Calculated properties

When a surface Hf atom (bonded to 4 F and 4 O; 2.2 Å below the adsorbate-free surface's top heavy atom) beside intact adsorbed PH3 on fluorinated monoclinic HfO$_2$($\bar{1}$11) with a surface F density of 18.3 × 10¹⁴ cm⁻² (coverage 0.76 × 10¹⁴ cm⁻²) is calculated with r2SCAN ΔSCF on r2SCAN+rVV10 geometries (remark: its lab check passed, but had no case like this; the surface is metastable, as it has a lower form; a bond of the surface opens; less sure for a transition metal in a compound), the Hf 4f7/2 binding energy shift relative to the substrate peak is 1.01 eV, the Hf 4f7/2 core-level shift excluding final-state screening, relative to the same line of the substrate is 0.70 eV and the relaxation contribution to the Hf 4f7/2 chemical shift with respect to the substrate peak is 0.31 eV.
When a Hf atom (bonded to O and 11 C, and to O of the surface) of intact adsorbed Hf(MeCp)2Me(OMe) on hydroxylated m-ZrO$_2$($\bar{1}$11) slab with 4.5 bridge-bonded OH per nm² of surface (coverage 0.75 × 10¹⁴ cm⁻²) is calculated with HSE06 ΔSCF on r2SCAN+rVV10 geometries (remark: not checked against measurements; less sure for a transition metal in a compound), the core-level Hf 4f7/2 binding-energy shift (relative to Hf bonded to O and 11 C in gaseous Hf(MeCp)2Me(OMe)) is 0.02 eV.
When a Hf atom (bonded to O and 11 C, and to O of the surface) of intact adsorbed Hf(MeCp)2Me(OMe) on OH-terminated amorphous Al$_2$O$_3$ (7.2 OH nm⁻²) (coverage 0.45 × 10¹⁴ cm⁻²) is calculated with HSE06 ΔSCF on r2SCAN+rVV10 geometries (remark: not checked against measurements; one small patch, and a learned potential made the glass; the surface is metastable, as it has a lower form; a bond of the surface opens; less sure for a transition metal in a compound), the core-level Hf 4f7/2 binding-energy shift (relative to Hf bonded to O and 11 C in gaseous Hf(MeCp)2Me(OMe)) is -0.05 eV.